DFT results

Mg8Ag6AlGa in I4/mmm by SevenNet-l3i5 (machine-learned potential) (remark: doubtful: the cell and its end members may not have kept one structure) -> energy of mixing from Mg4Ag3Ga and Mg4Ag3Al in the P4/mmm structure 0.976 meV/atom